First-principles data

Within HSE06+D3(BJ), SnTi4GeAs2Te4 in I-42m, no. 121 (at 1.5 GPa) is found to have a density of states within about 0.4 eV of the Fermi level of 0.301 states/eV per atom. Within WC, V3HfB8 in P6/mmm, no. 191 is found to have a density of states within about 0.4 eV of the Fermi level of 0.353 states/eV per atom. Cu10RhPt in C2/m, no. 12 was studied in HISS, where its density of states within about 0.4 eV of the Fermi level equals 0.243 states/eV per atom. Al2V3Ti3C4 in P-3m1, no. 164 (on the lattice of Ti3Ta3Al2C4) was studied in r²SCAN, where its density of states within about 0.4 eV of the Fermi level equals 0.457 states/eV per atom. Within HSEsol, Au5Cr in Cmmm, no. 65 (-2.25% biaxial strain in the (001) plane, other dimensions held) is found to have a density of states within about 0.4 eV of the Fermi level of 0.204 states/eV per atom, a largest spin moment on one atom of 4.019 μB, an energy relative to the unstrained cell of 18.93 meV/atom and a mean in-plane stress, positive in tension of -8.541 GPa. Within HSE06, Al2Ga4NSb5 in P3m1, no. 156 is found to have a density of states within about 0.4 eV of the Fermi level of 0.086 states/eV per atom. Within PBEsol+SOC, AlCd2AgO4 in I-42m, no. 121 is found to have a density of states within about 0.4 eV of the Fermi level of 0.223 states/eV per atom. Within r²SCAN+D3(BJ)-ATM, Sn2WZrS8 in C2/m, no. 12 is found to have a density of states within about 0.4 eV of the Fermi level of 0.362 states/eV per atom. Within LDA, VNb3Se10 in P1, no. 1 is found to have a density of states within about 0.4 eV of the Fermi level of 0.539 states/eV per atom. AlMg3 in Fmmm, no. 69 was studied in rev-vdW-DF2, where its density of states within about 0.4 eV of the Fermi level equals 0.424 states/eV per atom. SnHgCdGeAs4 in I-4, no. 82 was studied in LDA, where its density of states within about 0.4 eV of the Fermi level equals 0.173 states/eV per atom, its highest zone-centre vibration of the computed cell equals 258.8 cm⁻¹ and its energy of mixing from Cd2SnGeAs4 and Hg2SnGeAs4 in the I-42m structure equals 0.472 meV/atom. GaAgZr4 in I422, no. 97 was studied in PBEsol, where its density of states within about 0.4 eV of the Fermi level equals 1.114 states/eV per atom and its highest zone-centre vibration of the computed cell equals 264.1 cm⁻¹.